Task: estimate the r²SCAN+rVV10 shifted to the HSE06 gap result for Mg2ScCl6 (space group P-1).
Answer: n_b(589 nm) 0.01, principal refractive index at 589 nm (34° from a) 1.76 and 589 nm refractive index for polarization 44° off the c-axis 1.82

Task: estimate the r²SCAN shifted to the HSE06 gap result for BiAlV₂O₈ (space group P3̄m1).
Answer: refractive index perpendicular to the c axis at 589 nm 2.17 and refractive index at 589 nm for light polarized along c 2.22

Q: What does r²SCAN shifted to the HSE06 gap give for CaAsS₃ (space group P2₁/c)?
A: The n_b(589 nm) is 2.50, the principal refractive index at 589 nm (8° from a) is 2.52 and the RI at 589 nm (close to the ab-plane normal) is 2.57.

Q: What does r²SCAN+rVV10 shifted to the HSE06 gap give for LiAgTeCl₆ (space group P3̄1c)?
A: The refractive index perpendicular to the c axis at 589 nm is 2.38 and the refractive index at 589 nm for light polarized along c is 2.39.

Q: What does r²SCAN+rVV10 shifted to the HSE06 gap give for C₁₄H₁₄O₂S (space group Pc)?
A: The principal refractive index at 589 nm (11° from a) is 1.66, the n_b(589 nm) is 1.85 and the 589 nm refractive index for polarization 16° off the c-axis is 1.97.

Q: What does r²SCAN+rVV10 shifted to the HSE06 gap give for Rb₂ReI₂Cl₄ (space group C2/m)?
A: The 589 nm refractive index for polarization 9° off the c-axis is 1.99, the n_b(589 nm) is 1.99 and the index of refraction at 589 nm approximately perpendicular to the bc-plane is 2.24.

Q: What does r²SCAN+rVV10 shifted to the HSE06 gap give for CsSrNpCl₆ (space group P3̄1c)?
A: The refractive index perpendicular to the c axis at 589 nm is 1.62 and the refractive index at 589 nm for light polarized along c is 1.59.

Task: estimate the r²SCAN+U shifted to the HSE06 gap result for Mg₄Mo₃O₁₂ (space group Pnma).
Answer: index of refraction along a at a wavelength of 589 nm 2.15, n_b(589 nm) 2.03 and refractive index at 589 nm for light polarized along c 2.14

Q: What does r²SCAN+rVV10 shifted to the HSE06 gap give for NaTl₃In₂Cl₆ (space group C2/m)?
A: The refractive index at 589 nm normal to the bc plane is 2.32, the refractive index at 589 nm for light polarized along c is 2.36 and the n_b(589 nm) is 2.57.

Q: What does r²SCAN+rVV10 shifted to the HSE06 gap give for Y(OH)₂Br (space group P2₁/m)?
A: The index of refraction at 589 nm approximately perpendicular to the bc-plane is 1.86, the n_b(589 nm) is 1.93 and the 589 nm refractive index for polarization 4° off the c-axis is 1.95.

Task: estimate the r²SCAN+rVV10 shifted to the HSE06 gap result for FrCeZnTe₃ (space group Cmcm).
Answer: index of refraction along a at a wavelength of 589 nm 2.55, n_b(589 nm) 2.39 and refractive index at 589 nm for light polarized along c 2.56

Task: estimate the r²SCAN+rVV10 shifted to the HSE06 gap result for RbCa2Br5 (space group Immm).
Answer: index of refraction along a at a wavelength of 589 nm 1.82, n_b(589 nm) 1.84 and refractive index at 589 nm for light polarized along c 1.85

Q: What does r²SCAN shifted to the HSE06 gap with spin–orbit coupling give for Pb2Fe(CN)6 (space group P-3)?
A: The refractive index perpendicular to the c axis at 589 nm is 2.11 and the refractive index at 589 nm for light polarized along c is 2.01.

Q: What does r²SCAN+rVV10 shifted to the HSE06 gap give for GeNTe (space group Cm)?
A: The refractive index n for 589 nm light polarised normal to (001) is 2.68, the index of refraction along a at a wavelength of 589 nm is 3.36 and the n_b(589 nm) is 3.36.

Task: estimate the r²SCAN+U shifted to the HSE06 gap result for K₂Co(HPO₃)₂·2H₂O (space group C2/m).
Answer: RI at 589 nm (close to the ab-plane normal) 1.56, principal refractive index at 589 nm (4° from a) 1.57 and n_b(589 nm) 1.60

Task: estimate the r²SCAN+rVV10 shifted to the HSE06 gap result for FrCaP (space group P4/nmm).
Answer: refractive index perpendicular to the c axis at 589 nm 2.73 and refractive index at 589 nm for light polarized along c 2.81

Task: estimate the r²SCAN+U shifted to the HSE06 gap result for HgFeNpO₆ (space group P4₂nm).
Answer: refractive index perpendicular to the c axis at 589 nm 2.92 and refractive index at 589 nm for light polarized along c 2.85

Task: estimate the r²SCAN+U shifted to the HSE06 gap result for CdMoO₂(PO₄) (space group P2₁/c).
Answer: 589 nm refractive index for polarization 21° off the c-axis 1.97, principal refractive index at 589 nm (40° from a) 2.02 and n_b(589 nm) 2.05

Task: estimate the r²SCAN+rVV10 shifted to the HSE06 gap result for Rb₂ZnSbH (space group P2₁/m).
Answer: refractive index n for 589 nm light polarised normal to (001) 2.52, index of refraction along a at a wavelength of 589 nm 2.55 and n_b(589 nm) 3.66

Task: estimate the r²SCAN+rVV10 shifted to the HSE06 gap result for AgAlBrCl₃ (space group P1).
Answer: 589 nm refractive index for polarization 16° off the c-axis 1.74, principal refractive index at 589 nm (47° from a) 1.77 and principal refractive index at 589 nm (46° from a) 1.77

Q: What does r²SCAN+U shifted to the HSE06 gap give for RbFeTeO₆ (space group P312)?
A: The refractive index perpendicular to the c axis at 589 nm is 2.51 and the refractive index at 589 nm for light polarized along c is 2.10.

Q: What does r²SCAN+rVV10 shifted to the HSE06 gap give for CdInPuBr6 (space group P-31c)?
A: The refractive index perpendicular to the c axis at 589 nm is 2.00 and the refractive index at 589 nm for light polarized along c is 1.98.

Q: What does r²SCAN+U shifted to the HSE06 gap give for CaVF₅ (space group P2₁/c)?
A: The refractive index at 589 nm for light polarized along c is 1.45, the refractive index at 589 nm normal to the bc plane is 1.50 and the n_b(589 nm) is 1.50.

Q: What does r²SCAN+rVV10 shifted to the HSE06 gap give for BaLaAgTeS₂ (space group Cmcm)?
A: The index of refraction along a at a wavelength of 589 nm is 2.74, the n_b(589 nm) is 2.65 and the refractive index at 589 nm for light polarized along c is 2.66.

Task: estimate the r²SCAN+U shifted to the HSE06 gap result for beta-Co₂As₂O₇.
Answer: principal refractive index at 589 nm (31° from a) 1.88, 589 nm refractive index for polarization 43° off the c-axis 1.90 and n_b(589 nm) 1.90

Task: estimate the r²SCAN shifted to the HSE06 gap result for AgAsTeO₆ (space group P3̄1c).
Answer: refractive index perpendicular to the c axis at 589 nm 2.04 and refractive index at 589 nm for light polarized along c 1.97

Task: estimate the r²SCAN shifted to the HSE06 gap with spin–orbit coupling result for PbC4NH5S2 (space group P-1).
Answer: 589 nm refractive index along an indicatrix axis inclined at 39° to b 2.15, principal refractive index at 589 nm (18° from a) 2.42 and 589 nm refractive index for polarization 38° off the c-axis 2.55

Task: estimate the r²SCAN+rVV10 shifted to the HSE06 gap result for C₁₄H₁₆N₂O₆Zn (space group P1̄).
Answer: principal refractive index at 589 nm (49° from a) 1.48, 589 nm refractive index for polarization 16° off the c-axis 1.81 and principal refractive index at 589 nm (41° from a) 1.88

Task: estimate the r²SCAN shifted to the HSE06 gap result for KCuPu₂S₄ (space group Cmcm).
Answer: index of refraction along a at a wavelength of 589 nm 3.82, n_b(589 nm) 2.58 and refractive index at 589 nm for light polarized along c 2.79

Q: What does r²SCAN+U shifted to the HSE06 gap give for MgFeVO₄ (space group P4₁)?
A: The refractive index perpendicular to the c axis at 589 nm is 2.62 and the refractive index at 589 nm for light polarized along c is 2.72.

Q: What does r²SCAN+U shifted to the HSE06 gap give for V₂O₄(OH) (space group C2/m)?
A: The index of refraction at 589 nm approximately perpendicular to the bc-plane is 2.19, the 589 nm refractive index for polarization 10° off the c-axis is 2.26 and the n_b(589 nm) is 3.35.

Task: estimate the r²SCAN+rVV10 shifted to the HSE06 gap result for TlHgI (space group P4/nmm).
Answer: refractive index perpendicular to the c axis at 589 nm 4.01 and refractive index at 589 nm for light polarized along c 3.60